Mn2OBr2 (No. 70) by r²SCAN => crystal density 4.81 g/cc, energy of cohesion 3.81 eV atom⁻¹
Ti3K2Cs2F12 (No. 166) by r²SCAN+U => crystal density 3.75 g/cc, E_hull (compound itself excluded from the hull) 192 meV/atom
PaCs3O4 (No. 123) by r²SCAN => crystal density 5.78 g/cc, E_hull (compound itself excluded from the hull) 12 meV/atom, energy of cohesion 5.01 eV atom⁻¹
Ir3ScB (No. 221) by r²SCAN => crystal density 15.05 g/cc, energy of cohesion 7.02 eV atom⁻¹, DOS(EF) 0.417 per eV per atom
Ho4Ba3O9 (No. 155) by HSE06 => crystal density 7.53 g/cc, E_hull (compound itself excluded from the hull) 14 meV/atom
AuKTe (No. 187) by r²SCAN => crystal density 6.35 g/cc, E_hull (compound itself excluded from the hull) 8 meV/atom, energy of cohesion 2.94 eV atom⁻¹, DOS(EF) 0.029 per eV per atom
MgK2H4 (No. 139) by PBE => crystal density 1.59 g/cc, E_hull (compound itself excluded from the hull) -13 meV/atom, energy of cohesion 2.01 eV atom⁻¹
CuPd6Sc (No. 225) by r²SCAN => crystal density 10.36 g/cc, energy of cohesion 4.50 eV atom⁻¹, DOS(EF) 0.81 per eV per atom
BaBiO2Cl (P21/m), no spin by r²SCAN+rVV10 => crystal density 5.77 g/cc, energy of cohesion 4.60 eV atom⁻¹
NbY2SiN5 (No. 46) by r²SCAN => crystal density 5.43 g/cc, E_hull (compound itself excluded from the hull) 56 meV/atom, energy of cohesion 6.32 eV atom⁻¹
Mn5O8 (No. 12) by r²SCAN+U => crystal density 4.86 g/cc [expt.: density 4.85 g/cm³ (monoclinic, 293 K)]
Eu2YAgSe4 (I4/mmm) by r²SCAN => crystal density 6.36 g/cc, E_hull (compound itself excluded from the hull) 41 meV/atom, energy of cohesion 4.52 eV atom⁻¹, DOS(EF) 0.09 per eV per atom
trirutile-type MoLi2F6 (No. 136) by r²SCAN => crystal density 3.74 g/cc, E_hull (compound itself excluded from the hull) -46 meV/atom, energy of cohesion 4.51 eV atom⁻¹
YAuSn (R3m) by LDA => crystal density 9.62 g/cc, DOS(EF) 0.09 per eV per atom
SeO2 (No. 40) by r²SCAN+rVV10 => crystal density 4.42 g/cc, E_hull (compound itself excluded from the hull) 7 meV/atom, energy of cohesion 3.55 eV atom⁻¹ [expt.: SeO2 (selenolite, P42/mbc): density 4.162 g/cm³]
FeCuCl4 (No. 82) by r²SCAN+U => crystal density 2.86 g/cc, E_hull (compound itself excluded from the hull) 56 meV/atom
Sn2Cs (No. 194) by r²SCAN => crystal density 4.87 g/cc, E_hull (compound itself excluded from the hull) 51 meV/atom, energy of cohesion 2.66 eV atom⁻¹, DOS(EF) 0.44 per eV per atom
AuVNb2 (No. 40) by PBE => crystal density 10.65 g/cc, E_hull (compound itself excluded from the hull) 57 meV/atom, energy of cohesion 5.67 eV atom⁻¹, DOS(EF) 1.09 per eV per atom
Cu3TeS3I (No. 160) by r²SCAN+rVV10 => crystal density 5.30 g/cc, E_hull (compound itself excluded from the hull) 98 meV/atom, energy of cohesion 3.33 eV atom⁻¹
CuO2C2N2 (No. 12) by r²SCAN+rVV10 => crystal density 2.89 g/cc, E_hull (compound itself excluded from the hull) 207 meV/atom, energy of cohesion 5.36 eV atom⁻¹
GaAu2BS4 (No. 23) by r²SCAN => crystal density 6.10 g/cc, E_hull (compound itself excluded from the hull) 36 meV/atom, energy of cohesion 3.88 eV atom⁻¹
ScMnBe (Imma) by r²SCAN => crystal density 4.03 g/cc, energy of cohesion 3.82 eV atom⁻¹, DOS(EF) 0.442 per eV per atom
FeLiO2 (No. 127) by r²SCAN+U => crystal density 3.50 g/cc, E_hull (compound itself excluded from the hull) 132 meV/atom [expt.: FeLiO2 (cubic, Fm-3m): density 4.368 g/cm³ (single crystal)]
AlLaTeO6 (No. 163) by r²SCAN+rVV10 => crystal density 5.59 g/cc, energy of cohesion 5.71 eV atom⁻¹
LaMgNi (Pnma) by PBE => crystal density 5.48 g/cc, E_hull (compound itself excluded from the hull) 22 meV/atom, energy of cohesion 3.76 eV atom⁻¹, DOS(EF) 0.78 per eV per atom
Ag3SeF (No. 146) by r²SCAN => crystal density 6.92 g/cc, E_hull (compound itself excluded from the hull) 26 meV/atom, energy of cohesion 2.93 eV atom⁻¹
TlTh2Te6 (Immm) by PBEsol => crystal density 7.69 g/cc, DOS(EF) 0.10 per eV per atom
Mn2Bi3Sb3O14 (No. 166) by r²SCAN+U => crystal density 7.68 g/cc, E_hull (compound itself excluded from the hull) -9 meV/atom
CuNi4Lu (No. 187) by PBE => crystal density 9.66 g/cc, E_hull (compound itself excluded from the hull) 9 meV/atom, energy of cohesion 4.75 eV atom⁻¹, DOS(EF) 1.16 per eV per atom
Ru3Pa3Th4 (No. 186) by r²SCAN => crystal density 12.51 g/cc, E_hull (compound itself excluded from the hull) 27 meV/atom, energy of cohesion 6.55 eV atom⁻¹, DOS(EF) 1.16 per eV per atom
Ac2PbCs2S5 (No. 160) by r²SCAN+rVV10 => crystal density 5.46 g/cc, E_hull (compound itself excluded from the hull) 16 meV/atom, energy of cohesion 4.64 eV atom⁻¹
LiAgI2 (I41/amd) by r²SCAN => crystal density 5.42 g/cc, E_hull (compound itself excluded from the hull) 39 meV/atom, energy of cohesion 2.55 eV atom⁻¹